Computed values

We ran MS0 on In3Al3P4As2 (P3m1) (+2% biaxial strain in the (0001) plane) and found that its volume is 24.7 Å³ per atom.
When WMoGeSi3 (P4mm) is calculated with PET-MAD-S 1.6 (machine-learned potential), the volume is 13.7 Å³ per atom.